DFT results

r2SCAN+D3(BJ) run on Ba2 Nb2 O7 in C2/m, no. 12, uniaxial [010] strain of +3% finished: calculated VBM–CBM gap = 4.78 eV
BEEF-vdW run on K2NiF4-type Ca2SiO4 in I4/mmm, +2% biaxial strain in the (100) plane (remark: without LO-TO splitting) finished: highest optical phonon frequency at Γ = 718 cm⁻¹
PBEsol run on Au1 Ni2 Sn1 in P4/mmm, no. 123 finished: E_form = -0.14 eV atom⁻¹
r²SCAN run on Nb2 O7 Sr2 in C2/m, no. 12 finished: calculated VBM–CBM gap = 4.54 eV; vs measured: Nb2 O7 Sr2 (phase not stated): band gap 3.9 eV (indirect, with tail to 3.4 eV, photoelectrolysis quantum efficiency)
GW (G0W0 from r2SCAN) run on Cs1 H1 Sn1 in Ama2, no. 40, sheared by +2.25% between the [010] and [100] axes finished: calculated Eg^dir = 1.560 eV
AK13 run on Ag2 Se2 Sr1 in P-3m1, no. 164 finished: calculated VBM–CBM gap = 1.95 eV
AM05 run on InGa2Al3Sb6 in Pmm2 finished: orientationally averaged effective hole mass (harmonic average) = 0.086 m_e
HSE06 run on Cu3 Sn1 in P63/mmc, no. 194, (11-20)-plane biaxial strain: +3% (remark: without LO-TO splitting) finished: highest optical phonon frequency at Γ = 195 cm⁻¹
PET-OMAD-S (machine-learned potential) run on Nb10SnPb in C2/m, -1.5% uniaxial strain along [100] finished: E_strain = 1.951 meV/atom, uniaxial tensile stress (negative in compression) = -2.241 GPa
HSE06 run on Mn2NiPt9 in P-3m1, +1.6% biaxial strain in the (0001) plane finished: density of states within about 0.4 eV of the Fermi energy = 0.585 states/eV per atom, spin polarization near EF = -7.83 %, largest on-site spin moment = 4.389 μ_B
LDA run on InN in P-6m2 finished: density of states within about 0.2 eV of the Fermi energy = 0.186 states/eV per atom, Fermi velocity averaged over the Fermi surface = 3.971 10⁵ m/s
PET-OMat-S (machine-learned potential) run on TaTiMn4 in F-43m finished: polycrystalline longitudinal elastic wave velocity vl = 5.210 km/s, transverse wave speed cT in a polycrystalline solid = 2.405 km/s, Debye temperature derived from elastic moduli = 344.1 K
TASK run on Se2 Tl1 Y1 in P63/mmc, no. 194 finished: calculated Eg^dir = 3.318 eV
HSE06 run on Na2H2ClF3 in Pm finished: d_min(Na–first shell) = 2.246 Å, d_max from Na to its first coordination shell = 2.872 Å
HISS run on Al4 In1 P4 Sb1 in R3m, no. 160, lattice fixed to that of InAl4P4As finished: calculated Eg^dir = 1.927 eV
PBEsol run on Co3 Rh2 Ta3 in Amm2, no. 38 finished: bulk modulus B0 = 257 GPa
MN12-SX run on Ge1 Si3 in Pmmn, no. 59, (001)-plane biaxial strain: +3% finished: calculated VBM–CBM gap = 0.58 eV
r²SCAN run on Ag3 Ga1 in P-6m2, no. 187, lattice fixed to that of AuAg3 finished: electrical resistivity at 300 K = 7.3 μΩ-cm
rev-vdW-DF2 run on InAlPb2 in P4/mmm finished: density of states within about 0.2 eV of the Fermi energy = 0.458 states/eV per atom, Fermi velocity averaged over the Fermi surface = 10.04 10⁵ m/s
r²SCAN run on CuGaSnSe4 in I-4 (remark: without LO-TO splitting) finished: highest optical phonon frequency at Γ = 241 cm⁻¹
PBEsol+DMFT run on Fe2 I1 Na1 O6 in R3, no. 146 finished: highest long-lived on-site d-electron moment in the paramagnetic (PM) phase = 4.695 μ_B, maximum instantaneous local moment of a d shell = 4.723 μ_B
PET-OMat-S (machine-learned potential) run on H1 N2 Sr2 in C2/c, no. 15 finished: volume per atom = 18.3 Å3/atom
r²SCAN run on Hg3 Mg1 O4 in Cmcm, no. 63 finished: orientationally averaged effective hole mass (harmonic average) = 4.689 m_e
r²SCAN run on Al3 Ni2 Y1 in P6/mmm, no. 191 finished: theoretical density = 5.071 g/cc, average nearest-neighbour interatomic distance = 2.582 Å, lattice constant a = 5.230 Å, c = 3.970 Å, mean bond length between the Ni site and its 6 nearest neighbours = 2.494 Å